{"compound": "ordered Zr0.8Ti0.2Fe", "space_group": "#123", "method": "r²SCAN", "bare conduction-electron plasma energy Ep [eV]": 5.21, "lowest principal unscreened plasma frequency [eV]": 4.44, "ħω of the lowest plasmon [eV]": 17.71, "αs (opaque sample) [%]": 43, "light transmittance τv of a 10 nm layer [%]": 24, "hyperbolic bandwidth [eV]": 0.00}
{"compound": "Ti2MnCo3", "space_group": "#65", "method": "r²SCAN", "bare conduction-electron plasma energy Ep [eV]": 3.67, "lowest principal unscreened plasma frequency [eV]": 3.26, "ħω of the lowest plasmon [eV]": 15.89, "αs (opaque sample) [%]": 48, "light transmittance τv of a 10 nm layer [%]": 15, "hyperbolic bandwidth [eV]": 0.00}